| Compound | Space group | Case | Functional | Remark | Result |
|---|---|---|---|---|---|
| TiGa<sub>3</sub> | - | (100) film, t ≈ 8 Å, outermost Ga atoms replaced with Al | DFT-PBE | - | density of states within about 0.2 eV of the Fermi level 0.736 states/eV per atom |
| brezinaite (Cr3S4) | C2/m | (001) surface, 16.2 Å film | DFT-PBEsol | - | density of states within about 0.2 eV of the Fermi level 0.448 states/eV per atom; spin polarisation near the Fermi level 16.42 %; largest spin moment on one atom 3.093 μB |
| PdNiInSb | - | (100) film, approximately 7 Å thick, indexed in the ordered unit cell, with Sn on the outermost In sites | DFT-PBEsol | - | density of states within about 0.2 eV of the Fermi level 0.469 states/eV per atom |
| ordered Hf<sub>0.5</sub>Ti<sub>0.5</sub>Si<sub>2</sub> | No. 22 | (110) face, 8.5 Å thick layer | rev-vdW-DF2 | - | density of states within about 0.2 eV of the Fermi level 0.614 states/eV per atom |
| HfVO<sub>4</sub> | No. 65 | - | DFT-PBE | - | density of states within about 0.2 eV of the Fermi level 0.500 states/eV per atom; spin polarisation near the Fermi level 100 %; largest spin moment on one atom 1.028 μB |
| CaF2-type nickel disilicide | - | (111) face, 6.3 Å thick layer | DFT-PBE | - | density of states within about 0.2 eV of the Fermi level 0.461 states/eV per atom |
| FeB-type titanium monosilicide | - | (100) face, 13.1 Å thick layer | vdW-DF-C09 | - | density of states within about 0.2 eV of the Fermi level 0.529 states/eV per atom |
| FeNiB2 | P21/m | (010) surface, 9.1 Å film | DFT-PBEsol | doubtful | density of states within about 0.2 eV of the Fermi level 0.453 states/eV per atom |